Computed values

r2SCAN+rVV10 with HSE06 band edges gives I4/mmm Ba2ZrS4(001) on Pnma YAlO3(100) a valence offset (film less substrate) of 2.03 eV and a conduction offset (film less substrate) of -3.97 eV.

r2SCAN+rVV10 predicts that PtO2 on WSeTe (remark: unreliable, as it has next to no gap) has a binding energy of 18.2 meV/Å² and a spacing of 3.17 Å.

r2SCAN+rVV10 gives Ag(110) [Fm-3m] on a Ca3WO6(010) [P21/c] substrate, lattice match 3 a shortest distance across of 2.31 Å and an interface dipole of 0.775 eV.

r²SCAN gives CoLu on amorphous Al2O3 (remark: a learned potential made the glass; this method failed a lab check: effective work function on HfO₂) an effective work function of 3.35 eV.

r2SCAN+rVV10 with HSE06 band edges gives I41/a CaZnF4(101) on Pnnm FeAs2(001) a valence offset (film less substrate) of -4.33 eV and a conduction offset (film less substrate) of 2.17 eV.

a dielectric-dependent hybrid + SOC predicts that K0.5Na0.5NbO3/La0.5Y0.5LuO3 on SrSnO3(001) has a hole barrier from the first layer into the second of -0.222 eV, a computed first layer's gap of 2.87 eV and a computed second layer's gap of 6.43 eV.

r2SCAN+rVV10 with HSE06 band edges gives monolayer BiOCl stacked on monolayer MgAl2S4 (remark: this method failed a lab check: barrier for holes) a hole barrier from the lower sheet into the upper of 2.28 eV.

r2SCAN+rVV10 gives Cu3Al(001) [Pmmn] on a ScPt3(111) [Pm-3m] substrate a work of separation of 3.64 J/m², a shortest distance across of 2.41 Å and a contact potential of -0.507 eV.

r2SCAN+rVV10 with HSE06 band edges predicts that CeO2(111) [Fm-3m] deposited on BN(0001) [P63/mmc] has a valence offset (film less substrate) of -1.34 eV and a conduction offset (film less substrate) of -3.38 eV.

r²SCAN predicts that cubic Ti3Si (Pm-3m, cubic) has a shear modulus of 61 GPa and a Young's modulus of 159 GPa.

r2SCAN+rVV10 gives GeAsSe(001) [Pnna] on a BiVO4(010) [C2/c] substrate a work of separation of 0.363 J/m², a shortest distance across of 3.00 Å and an interface dipole of -0.467 eV.

r2SCAN+rVV10 gives AcBr3(11-20) [P63/m] on a SiO2(10-11) [P3221] substrate, lattice match 2 a shortest distance across of 2.21 Å.

r²SCAN gives a-SiO0.44N1.04/GaN (remark: a learned potential made the glass) an insulator density of 2.61 g/cm³ and an insulator's optical permittivity of 3.23.

r2SCAN+rVV10 with HSE06 band edges gives HfS2(0001) [P-3m1] deposited on BaSnF6(11-20) [R-3] a valence offset (film less substrate) of 4.11 eV and a conduction offset (film less substrate) of -1.80 eV.

r2SCAN+rVV10 predicts that monolayer Bi2Se3 on Mo(110) (remark: the sheet didn't stay whole) has a unrelaxed work of separation of 4.86 J/m², a spacing of 2.04 Å, a work function of the contact of 4.66 eV and a change of vacuum level on adding the sheet of 0.421 eV.

r2SCAN+rVV10 predicts that monolayer HfNBr stacked on monolayer WSi2N4 has a binding energy of 18.4 meV/Å², a spacing of 3.37 Å and an interface dipole of 0.0186 eV.

r2SCAN+rVV10 predicts that Pt(100) [Fm-3m] on a NiSi(001) [Pnma] substrate, lattice match 4 has a work of separation of 4.90 J/m², a shortest distance across of 2.27 Å and a contact potential of 1.22 eV.

r2SCAN+rVV10 gives Au(110) [Fm-3m] on an YCuO2(11-22) [P63/mmc] substrate, lattice match 3 a shortest distance across of 2.18 Å and an interface dipole of 1.67 eV.

r2SCAN+rVV10 gives a Cu(111) coating on Sn-ended 211 MAX-type Ti2SnC(0001) a work of separation of 2.49 J/m², a work of adhesion (at most twice the metal's surface energy) of 2.49 J/m², a contact angle of 70.1 degrees and a spacing of 2.32 Å.

r2SCAN+rVV10 with HSE06 band edges predicts that monolayer CdBr2 stacked on monolayer HfSSe has an electron barrier from the lower sheet into the upper of 1.26 eV.

r²SCAN gives orthorhombic Y2Ni3Si5 (Ibam, orthorhombic) a net magnetic moment of 0.00 μB per atom.

r2SCAN+rVV10 with HSE06 band edges predicts that P4/mmm MnAl(201) on P-3m1 CaMg2Bi2(10-11) (remark: this method failed a lab check: a barrier's change between two metals on one substrate) has an electron barrier of 0.470 eV.

r2SCAN+rVV10 predicts that Fm-3m YSb(100) on Ia-3d Y3Al5O12(100) (remark: this method failed a lab check: work of separation) has a work of separation of 1.08 J/m².

r2SCAN+rVV10 gives PtCoO2(0001) [R-3m] on a LaAlO3(0001) [R-3c] substrate a shortest distance across of 2.01 Å and an interface dipole of 1.17 eV.

a dielectric-dependent hybrid + SOC gives the PbHfO3–SrHfO3 heterointerface, (001) orientation, at the in-plane lattice constant of Sr0.5Pb0.5HfO3 (remark: this method failed a lab check: barrier for electrons) an electron barrier from the first layer into the second of 1.62 eV.

r2SCAN+rVV10 with HSE06 band edges predicts that CuPN2(110) [I-42d] contacted by Mg(10-11) [P63/mmc] (remark: this method failed a lab check: a barrier's change between two metals on one substrate) has an electron barrier of 1.75 eV and a hole barrier of 1.54 eV.

r²SCAN gives MoPt2-type VPt2 a largest atomic moment of 1.11 μB, a magnetisation of 0.00 T, a size of the spin polarisation at Fermi level of 0.00 % and a lead of parallel spins over the best other order of -53 meV per magnetic atom.

r2SCAN+rVV10 gives AlInAs2(100) [P-4m2] [zincblende (110)] on an Y3Al5O12(110) [Ia-3d] substrate, lattice match 2 a shortest distance across of 1.71 Å.

r2SCAN+rVV10 predicts that ThN(111) [Fm-3m] on a HoTe(100) [Fm-3m] substrate has a work of separation of 2.24 J/m², a shortest distance across of 2.14 Å and a contact potential of 1.60 eV.

r²SCAN gives Ge(110) with a TaGe2 overlayer an interface energy of 1.04 J/m².

r2SCAN+rVV10 gives Pnnm FeSe2(101) on R-3m LaCuO2(01-12) a work of separation of 0.537 J/m², a shortest distance across of 2.14 Å and an interface dipole of 0.719 eV.

r2SCAN+rVV10 with HSE06 band edges predicts that SrZnO2(001) [Pnma] deposited on ZnSnAs2(101) [I-42d] has a valence offset (film less substrate) of -2.69 eV and a conduction offset (film less substrate) of 0.522 eV.